Simulation summary

a-HfO2 on monolayer WSe2, W atom (bonded to 5 Se at 2.47 to 2.52 Å; 2.9 Å from the defect's centre; 3.0 Å into the monolayer WSe2 from the other interface) at a Se vacancy with added 2 F (charge -1; spin moment 1 μB; 1.3 Å into the monolayer WSe2 from the interface) in a stack by HSE06 ΔSCF on HSE06+D3(BJ) geometries (remark: atoms' shifts narrowly missed their lab check; one small model of the interface; the mean of any spin-split line) → core-level W 4f binding-energy shift (relative to the same atom without the defect) -0.51 eV
2H-tungsten(IV) selenide, defect pair of a N substitutional on Se and a Nb substitutional on W (N(Se)–Nb(W)), 2H polytype, at the measured lattice, charge 0, atom: W with 1 N at 1.99 Å and 5 Se at 2.53 to 2.55 Å, 2.0 Å from the defect by HSE06 ΔSCF on r2SCAN geometries (remark: such values missed their lab check, which had only other elements) → core-level W 4f binding-energy shift (relative to the perfect crystal) 0.04 eV
baddeleyite-type hafnium(IV) oxide, defect pair of a Ca substitutional on Hf and a W substitutional on Hf (Ca(Hf)–W(Hf)), charge 0, atom: W with 7 O at 1.83 to 2.23 Å, part of the defect by r2SCAN ΔSCF (remark: such values missed their lab check, which had only other elements) → core-level W 4f binding-energy shift (relative to W on Hf's site at charge +2) -0.53 eV, initial-state part of the W 4f shift (relative to W on Hf's site at charge +2) -0.59 eV, final-state (screening) part of the W 4f shift (relative to W on Hf's site at charge +2) 0.06 eV
m-HfO2(010) between W(110) electrodes, W atom (bonded to 1 O at 2.31 Å and 10 W at 2.58 to 3.25 Å; bonded to the added O; 2.2 Å into the electrode from the electrode's outer plane) at interstitial O (2.5 Å into the electrode from the electrode's outer plane) in a stack by PBEsol ΔSCF on r2SCAN geometries (remark: atoms' shifts narrowly missed their lab check; one small model of the interface) → core-level W 4f binding-energy shift (relative to the same atom without the defect) 0.26 eV, initial-state part of the W 4f shift (relative to the same atom without the defect) 0.34 eV, final-state (screening) part of the W 4f shift (relative to the same atom without the defect) -0.08 eV